Computed values

free-standing (011) slab of monoclinic (P21/c) HfO2 with 8 cation layers, per face and per 37 Å² cell: 3 O exchanged, each for 2 F / r2SCAN+rVV10 (remark: not checked against measurements; the k-mesh can miss a band edge) / VBM depth below the mean vacuum level of the two faces 9.92 eV / electron affinity χ (two-surface average) 5.06 eV / calculated E_gap (counting any surface states) 4.86 eV
t-Hf0.5Zr0.5O2 (101) slab in vacuum (P42/nmc, 5 cation layers), Miller indices referred to a 3.6 × 3.6 × 5.2 Å cell, alternating Hf and Zr planes, 2 O each replaced by 2 F per surface per 45 Å² cell / r2SCAN+rVV10 (remark: the same calculation in HSE06 missed its lab check; the k-mesh can miss a band edge) / ionisation potential from the bulk valence band maximum at the higher-vacuum-level face 9.18 eV / IE from the bulk valence band edge (lower-E_vac face) 9.15 eV
a free-standing (101) film of 5 cation layers cut from tetragonal (P42/nmc) ZrO2, indexed on a 3.6 × 3.6 × 5.2 Å cell, with 1 HCl taken up on each face per 45 Å² cell / r2SCAN+rVV10 (remark: the same calculation in HSE06 missed its lab check; sensitive to the arrangement of H; the k-mesh can miss a band edge) / depth of the bulk valence band maximum below the average of the two surface vacuum levels 8.14 eV